We ran ωB97X-D3(BJ) on the gas-phase proton-transfer reaction WO(CH3O)F3 + CH3OH → WO(CH3O)2F2 + HF and found that its molar reaction entropy Δ_rS at T = 298 K and p = 1 bar is -24.2 J/(mol K) and its zero-point energy correction to the reaction enthalpy is -5.7 kJ/mol. When the gas-phase protolysis Pt(MeCp)(CH3)3 + (CH3)3CNH2 → Pt((CH3)3CNH)(MeCp)(CH3)2 + CH4 is calculated with ωB97X-D3(BJ), the molar reaction entropy Δ_rS at T = 298 K and p = 1 bar is -60.0 J/(mol K) and the zero-point energy correction to the reaction enthalpy is -3.0 kJ/mol. When the bimolecular gas-phase abstraction step GeH3 + MoCl5 → GeH3Cl + MoCl4 is calculated with ωB97X-D3(BJ), the molar reaction entropy Δ_rS at T = 298 K and p = 1 bar is -1.9 J/(mol K) and the zero-point energy correction to the reaction enthalpy is 7.0 kJ/mol. When the gas-phase abstraction MoCp2Cl2 + SiH3 → MoCp2Cl + SiH3Cl is calculated with ωB97X-D3(BJ), the molar reaction entropy Δ_rS at T = 298 K and p = 1 bar is -0.3 J/(mol K) and the zero-point energy correction to the reaction enthalpy is 5.1 kJ/mol. When the gas-phase reaction HfCpF3 → HfCpF2 + F is calculated with PBE0-D3(BJ) (remark: not checked against measurements), the ΔS of reaction at T = 298 K and p = 1 bar is 145 J/(mol K). We ran ωB97X-D3(BJ) on the gas-phase proton-transfer reaction Sn(CH3O)3Cl + CH3OH → Sn(CH3O)4 + HCl and found that its molar reaction entropy Δ_rS at T = 298 K and p = 1 bar is -13.7 J/(mol K) and its zero-point energy correction to the reaction enthalpy is -11.6 kJ/mol. When the gas-phase protonolysis of (EtCp)Rh(CO)2 by N2H4, giving Rh(NH2NH)(CO)2 and EtCpH (EtCpH: 1-ethylcyclopentadiene) is calculated with ωB97X-D3(BJ), the molar reaction entropy Δ_rS at T = 298 K and p = 1 bar is 17.9 J/(mol K) and the zero-point energy correction to the reaction enthalpy is -0.9 kJ/mol. When the gas-phase protolysis Cu(iPr-amd) + HCl → CuCl + HiPr-amd (HiPr-amd: N,N'-diisopropylacetamidine, iPr-amd: N,N'-diisopropylacetamidinate) is calculated with ωB97X-D3(BJ), the molar reaction entropy Δ_rS at T = 298 K and p = 1 bar is 21.5 J/(mol K). We ran ωB97X-D3(BJ) on the gas-phase protolysis InCp + CH3C(O)OH → In(CH3C(O)O) + CpH and found that its molar reaction entropy Δ_rS at T = 298 K and p = 1 bar is 13.8 J/(mol K) and its zero-point energy correction to the reaction enthalpy is -3.6 kJ/mol. When the gas-phase formation of MoHCl3 and GeH3Cl from MoCl4 and GeH4 via ligand exchange is calculated with ωB97X-D3(BJ), the molar reaction entropy Δ_rS at T = 298 K and p = 1 bar is 27.3 J/(mol K) and the zero-point energy correction to the reaction enthalpy is 1.0 kJ/mol. When the gas-phase reaction between In(CH3)3 and SiHCl yielding the insertion product In(SiHClCH3)(CH3)2 is calculated with ωB97X-D3(BJ), the molar reaction entropy Δ_rS at T = 298 K and p = 1 bar is -158.1 J/(mol K) and the zero-point energy correction to the reaction enthalpy is 13.4 kJ/mol. When the gas-phase formation of TaH3Br2 and AlH2Br from TaH2Br3 and AlH3 via ligand exchange is calculated with ωB97X-D3(BJ), the molar reaction entropy Δ_rS at T = 298 K and p = 1 bar is 27.2 J/(mol K) and the zero-point energy correction to the reaction enthalpy is 1.6 kJ/mol. When the gas-phase oxidative addition IrCl3 + SiH2Cl2 → IrH(SiHCl2)Cl3 is calculated with ωB97X-D3(BJ) (remark: a species has a lower, rearranged form; a species is a high-lying triplet, not what would really form), the molar reaction entropy Δ_rS at T = 298 K and p = 1 bar is -166.8 J/(mol K) and the zero-point energy correction to the reaction enthalpy is 4.5 kJ/mol. We ran ωB97X-D3(BJ) on the gas-phase formation of HfH4 and AlH2(CH3O) from HfH3(CH3O) and AlH3 via ligand exchange and found that its molar reaction entropy Δ_rS at T = 298 K and p = 1 bar is -0.8 J/(mol K) and its zero-point energy correction to the reaction enthalpy is 1.4 kJ/mol. We ran ωB97X-D3(BJ) on the gas-phase proton-transfer reaction Ta(CH3)3Cl2 + CH3CH2OH → Ta(CH3CH2O)(CH3)3Cl + HCl and found that its molar reaction entropy Δ_rS at T = 298 K and p = 1 bar is -11.0 J/(mol K) and its zero-point energy correction to the reaction enthalpy is -9.8 kJ/mol. We ran ωB97X-D3(BJ) on the gas-phase proton-transfer reaction TiCl4 + CH3SH → Ti(CH3S)Cl3 + HCl and found that its molar reaction entropy Δ_rS at T = 298 K and p = 1 bar is 2.5 J/(mol K) and its zero-point energy correction to the reaction enthalpy is -4.8 kJ/mol. We ran ωB97X-D3(BJ) on the gas-phase protolysis Cu(P(CH3)3)Cp + CH3OH → Cu(P(CH3)3)(CH3O) + CpH and found that its molar reaction entropy Δ_rS at T = 298 K and p = 1 bar is 23.3 J/(mol K) and its zero-point energy correction to the reaction enthalpy is -1.6 kJ/mol. We ran ωB97X-D3(BJ) on the gas-phase protolysis of the niobium complex Nb(N(CH3)2)5 by HCl to give Nb(N(CH3)2)4Cl + HN(CH3)2 and found that its molar reaction entropy Δ_rS at T = 298 K and p = 1 bar is 65.2 J/(mol K) and its zero-point energy correction to the reaction enthalpy is 11.1 kJ/mol. We ran ωB97X-D3(BJ) on the gas-phase formation of IrH2F4 and AlH2F from IrHF5 and AlH3 via ligand exchange (remark: a species has a lower, rearranged form) and found that its molar reaction entropy Δ_rS at T = 298 K and p = 1 bar is 16.0 J/(mol K) and its zero-point energy correction to the reaction enthalpy is 6.0 kJ/mol. We ran ωB97X-D3(BJ) on the gas-phase formation of CoClI and SiH2ClI from CoCl2 and SiH2I2 via ligand exchange and found that its molar reaction entropy Δ_rS at T = 298 K and p = 1 bar is 11.0 J/(mol K) and its zero-point energy correction to the reaction enthalpy is 1.0 kJ/mol. When the gas-phase proton-transfer reaction WO(NH2)Cl3 + NH3 → WO(NH2)2Cl2 + HCl is calculated with ωB97X-D3(BJ), the molar reaction entropy Δ_rS at T = 298 K and p = 1 bar is -15.8 J/(mol K) and the zero-point energy correction to the reaction enthalpy is -3.3 kJ/mol. We ran ωB97X-D3(BJ) on the gas-phase proton-transfer reaction Zr(OH)2F2 + H2O → Zr(OH)3F + HF and found that its molar reaction entropy Δ_rS at T = 298 K and p = 1 bar is 2.9 J/(mol K) and its zero-point energy correction to the reaction enthalpy is -5.3 kJ/mol. When the gas-phase formation of TaH4(CH3O) and AlH2(CH3O) from TaH3(CH3O)2 and AlH3 via ligand exchange is calculated with ωB97X-D3(BJ), the molar reaction entropy Δ_rS at T = 298 K and p = 1 bar is 21.8 J/(mol K) and the zero-point energy correction to the reaction enthalpy is 3.1 kJ/mol. We ran ωB97X-D3(BJ) (ωB97X-V for some structures) on the gas-phase oxidative addition Ru(cymene) + HF → RuH(cymene)F (cymene: p-cymene) and found that its molar reaction entropy Δ_rS at T = 298 K and p = 1 bar is -157.6 J/(mol K) and its zero-point energy correction to the reaction enthalpy is 8.6 kJ/mol. When the gas-phase abstraction Nb((CH3)3CN)(N(CH3)2)3 + CH3 → Nb(CH3C(CH2)(CH3)N)(N(CH3)2)3 + CH4 is calculated with ωB97X-D3(BJ), the molar reaction entropy Δ_rS at T = 298 K and p = 1 bar is 17.9 J/(mol K) and the zero-point energy correction to the reaction enthalpy is 0.4 kJ/mol. When the gas-phase protolysis Cu(iPr-amd) + (CH3)2NNH2 → Cu(CH3N(CH3)NH) + HiPr-amd (HiPr-amd: N,N'-diisopropylacetamidine, iPr-amd: N,N'-diisopropylacetamidinate) is calculated with ωB97X-D3(BJ), the molar reaction entropy Δ_rS at T = 298 K and p = 1 bar is 10.6 J/(mol K) and the zero-point energy correction to the reaction enthalpy is 0.7 kJ/mol. We ran ωB97X-D3(BJ) on the gas-phase proton-transfer reaction Pt(CH3O)2F4 + CH3OH → Pt(CH3O)3F3 + HF and found that its molar reaction entropy Δ_rS at T = 298 K and p = 1 bar is -19.0 J/(mol K) and its zero-point energy correction to the reaction enthalpy is -5.7 kJ/mol. We ran ωB97X-D3(BJ) on the gas-phase ligand exchange Ti(CH3)2Cp2 + BH3 → TiH(CH3)Cp2 + BH2CH3 and found that its molar reaction entropy Δ_rS at T = 298 K and p = 1 bar is 40.8 J/(mol K) and its zero-point energy correction to the reaction enthalpy is -0.4 kJ/mol. We ran ωB97X-D3(BJ) on the gas-phase proton-transfer reaction MoCl4 + CH3SH → Mo(CH3S)Cl3 + HCl and found that its molar reaction entropy Δ_rS at T = 298 K and p = 1 bar is 0.8 J/(mol K) and its zero-point energy correction to the reaction enthalpy is -4.6 kJ/mol. We ran PBE0-D3(BJ) on the gas-phase reaction In(C5Me5) → In + C5Me5 (remark: not checked against measurements; spin-orbit coupling is treated only roughly) and found that its ΔS of reaction at T = 298 K and p = 1 bar is 139 J/(mol K). When the gas-phase ligand exchange Ni(dmap)2 + AlH3 → NiH(dmap) + AlH2(dmap) (dmap: 1-dimethylamino-2-propoxide) is calculated with ωB97X-D3(BJ), the molar reaction entropy Δ_rS at T = 298 K and p = 1 bar is 67.9 J/(mol K) and the zero-point energy correction to the reaction enthalpy is 2.6 kJ/mol. When the vapor-phase oxidative addition (OA) step MoBr4 + CH4 → MoH(CH3)Br4 is calculated with ωB97X-D3(BJ), the molar reaction entropy Δ_rS at T = 298 K and p = 1 bar is -136.6 J/(mol K) and the zero-point energy correction to the reaction enthalpy is 3.3 kJ/mol.